Calculated properties

hydroxylated monoclinic HfO2(-111), with 2.3 terminal OH and 2.3 bridging OH per nm², reaction Hf(NEtMe)4 → Hf(NEtMe)3* + NEtMe* (with further changes of bonds; Hf(NEtMe)4 = tetrakis(ethylmethylamido)hafnium), 1.31 nm² cell by r2SCAN+rVV10 (remark: crowded by its periodic images) => dTS(Hf–O) of the bond formed in the reaction 2.15 Å, dTS(N–Hf) of the bond formed in the reaction 2.25 Å, dTS(Hf–N) of the bond cleaved in the reaction 3.18 Å, lower limit of the transition-state imaginary frequency 38 cm⁻¹
a-SiO2 (4.1 Si-CH3/nm²), reaction Hf(NEtMe)4 → Hf(NEtMe)3* + NEtMe* (opening one of the surface's Si-O bonds; Hf(NEtMe)4 = tetrakis(ethylmethylamido)hafnium), 1.45 nm² cell by r2SCAN+rVV10 (remark: one patch of a glass that a learned potential made; the saddle covers only part of the step; the slab may have a lower form) => dTS(Hf–O) of the bond formed in the reaction 2.16 Å, dTS(N–Si) of the bond formed in the reaction 1.89 Å, dTS(Hf–N) of the bond cleaved in the reaction 2.42 Å, dTS(O–Si) of the bond cleaved in the reaction 2.18 Å, lower limit of the transition-state imaginary frequency 74 cm⁻¹, ZPE contribution to the energy of the transition state measured from the separated reactants 0.21 eV